First-principles data

Q: What does harmonic transition-state theory on rev-vdW-DF2 give for MoOF₃(ads) → MoOF₂(ads) + F(ads) on Mo(110) at an O precoverage of 10.7 nm⁻² (slab cell with a surface area of 1.12 nm²) (remark: this method missed its lab check on clean surfaces' barriers; the layer rearranges into a higher form than its reference, and a lower one may exist; an adsorbed state may be short-lived; the layer has a lower arrangement that the search missed)?
A: The log10 of the backward rate constant in s⁻¹ (300 °C, per site at unit coverages) is 4.3.

Task: estimate the harmonic transition-state theory on RPBE//rev-vdW-DF2 result for the reaction step from Al(CH₃)₃* and RuF₅* to Al(CH₃)₃F* and RuF₄* on the Ru(0001) facet (remark: a bond is so stretched that an adsorbate may be little more than its pieces; a pose with a barely broken bond is lower; a lower path, on which other bonds change too, may exist; no saddle, as the path falls straight to the products; further bonds break past the saddle).
Answer: log10 of the backward rate constant in s⁻¹ (300 °C, per site at unit coverages) -7.8

Q: What does harmonic transition-state theory on optB88-vdW//rev-vdW-DF2 give for SiH₂Br₂(ads) → SiH₂Br(ads) + Br(ads) on hexagonal MoSi₂(101̄1) (Si termination) (remark: the same calculation in rev-vdW-DF2 missed its lab check on barriers; the surface itself rearranges; the saddle is mainly another motion than the bond's breaking; further bonds break past the saddle)?
A: The log10 of the backward rate constant in s⁻¹ (300 °C, per site at unit coverages) is 2.6.